[MACE-MPA-0 (machine-learned potential)] ordered Sn₀.₁Si₀.₄Ge₀.₅ (Imm2): lowest optical phonon at the zone centre (negative if imaginary) = 61.56 cm⁻¹
[revTPSS] Sn₂HfSiO₈ (Cmm2), on the lattice of Sn2GeSiO8: theoretical smallest direct gap = 2.915 eV
[SevenNet-0 (machine-learned potential)] Sc₂O₂S (scandium oxysulphide) (I4/mmm) (remark: without LO-TO splitting): highest zone-center phonon = 600 cm-1
[HSE06@PBE] Li6AsPO8 (P23): theoretical smallest direct gap = 6.377 eV
[PET-OMAD-S (machine-learned potential)] Ag₃Ga₃Sn₂ (Pmm2): shear modulus (Hill average) = 8.06 GPa, Young's modulus (Hill average) = 23.24 GPa
[PBE] ScGa3O6 (P-3m1), on the lattice of ScIn3O6: electron effective mass = 0.19 m_e
[HSE06@PBE] monoclinic HfO2 (P21/c), +1.5% biaxial strain in the (001) plane: theoretical band gap = 5.79 eV [measured: unstrained HfO2 (monoclinic, P21/c): band gap 5.7 eV]
[r²SCAN] ordered Ga₀.₅Al₀.₅P (P3m1), -1% uniaxial strain along [11-20] (remark: without LO-TO splitting): highest zone-center phonon = 444 cm-1
[rigid-ion Morse (force field)] Sr2ZrSnO6 (Pmm2) (remark: doubtful): volume = 14.0 Å³/atom
[HSE06@PBE] WTe₂ (tungsten(IV) telluride), two-dimensional crystal: theoretical smallest direct gap = 1.428 eV
[MS2] HfPtS₄ (P2/m), -1.5% biaxial strain in the (100) plane: hole mass (harmonic mean over directions) = 0.631 m_e
[PBEsol] GaS (gallium monosulfide), two-dimensional crystal: ionization potential = 6.25 eV